First-principles data

We ran r²SCAN+rVV10//rev-vdW-DF2 on the formation of Al(N(CH3)2)* and Cl* from Al(N(CH3)2)Cl* on the Al-terminated (10-11) facet of Ni2Al3 (remark: this method puts whole depositions too far uphill) and found that its reaction energy relative to isolated adsorbed species, without coadsorbate interactions is 0.04 eV.

We ran RPBE//rev-vdW-DF2 on the dissociation of adsorbed Si2Cl6 into adsorbed SiCl2SiCl3 and adsorbed Cl on the Si-terminated (011) surface of IrSi (b < a < c setting) precovered with 10.2 P per nm² (simulation cell of 1.57 nm² in the surface plane) (remark: not checked against measurements; the surface itself rearranges; the layer rearranges into a higher form than its reference, and a lower one may exist; an adsorbed state may be short-lived) and found that its reaction energy relative to isolated adsorbed species, without coadsorbate interactions is 0.35 eV.

When the elementary step CH2* → CH* + H* on the Al/Cu-terminated η2-CuAl(001) surface, with cell axes ordered b < c < a is calculated with r²SCAN+rVV10//rev-vdW-DF2 (remark: not checked against measurements), the reaction energy relative to isolated adsorbed species, without coadsorbate interactions is 0.37 eV.

We ran r²SCAN on r²SCAN+rVV10 geometries on the reaction B-N + HBr → B-Br + H-N of one molecule with one B-N bond in amorphous SiBCN with 8% H (modelled as Si28B24N54C8H10) (at one 1.47 Å bond picked for a low product, with the attacked B bonded to 3 N, and the leaving N to 3 B at angles of 96° and 118° to the bond) (remark: the same calculation in r2SCAN+rVV10 missed its lab check on reaction energies; the glass is a bond-switching model; this glass's gap and easiest reactions may be those of defects; the attacked bond doesn't fully break) and found that its reaction energy ΔE referenced to the isolated molecule and the bare glass, negative if favorable is -1.54 eV.

We ran optB88-vdW//rev-vdW-DF2 on the surface reaction CH3C(O)CHCHCHCH* + O* ⟶ CH2C(O)CHCHCHCH* + OH* on the Pt(111) slab (remark: not checked against measurements) and found that its reaction energy relative to isolated adsorbed species, without coadsorbate interactions is -0.02 eV.

When CH3OH* dissociation to CH3O* + H* on Cl/Ir(111) with 7.8 Cl atoms/nm² (simulation cell of 1.03 nm² in the surface plane) is calculated with rev-vdW-DF2 (remark: not checked against measurements; the layer rearranges into a higher form than its reference, and a lower one may exist; the search may have missed a lower arrangement of the layer), the reaction energy relative to isolated adsorbed species, without coadsorbate interactions is 1.01 eV.

We ran optB88-vdW//rev-vdW-DF2 on the dissociation of adsorbed SiHCl2 into adsorbed SiHCl and Cl on Rh(100) (remark: not checked against measurements) and found that its reaction energy relative to isolated adsorbed species, without coadsorbate interactions is -0.80 eV.

We ran rev-vdW-DF2 on scission of surface-bound SiH3CH2CHCH2 into surface-bound CH2CHCH2 and SiH3 on the Co/Si termination of CoSi2(110) (remark: not checked against measurements) and found that its reaction energy relative to isolated adsorbed species, without coadsorbate interactions is -0.55 eV.

When CuI(ads) → Cu(ads) + I(ads) on Al-terminated θ-CuAl2(001) with 6.8 co-adsorbed CH3 per nm² present beforehand (simulation cell of 1.46 nm² in the surface plane) is calculated with r²SCAN+rVV10//rev-vdW-DF2 (remark: this method puts whole depositions too far uphill; the surface itself rearranges; the layer rearranges into a higher form than its reference, and a lower one may exist; an adsorbed atom has sunk below the surface), the reaction energy relative to isolated adsorbed species, without coadsorbate interactions is -0.54 eV.

When CH2CHCHCO(ads) → CH2CCHCO(ads) + H(ads) on RuAl(110) with mixed Al/Ru termination is calculated with RPBE//rev-vdW-DF2 (remark: not checked against measurements), the reaction energy relative to isolated adsorbed species, without coadsorbate interactions is 0.05 eV.

We ran RPBE//rev-vdW-DF2 on the reaction CH4* → CH3* + H* on Ru/Si-terminated CsCl-type RuSi(110) precovered with 8.2 CH3 per nm² (simulation cell of 0.97 nm² in the surface plane) (remark: not checked against measurements; the surface itself rearranges; the layer rearranges into a higher form than its reference, and a lower one may exist) and found that its reaction energy relative to isolated adsorbed species, without coadsorbate interactions is 2.22 eV.

We ran r²SCAN+rVV10 on the reaction OH* + AcOH → OAc* + H2O (surface group's replacement) on hydroxylated bixbyite In2O3(111) with 3.4 bridging OH/nm² (1.78 nm² slab cell) (remark: not checked against measurements; the product isn't quite the equation's) and found that its net reaction energy including product desorption, from separated reactants to separated products is -0.84 eV, its reaction energy from separated reactants to adsorbed products, before desorption is -1.65 eV and its desorption energy of the gas-phase product is 0.81 eV.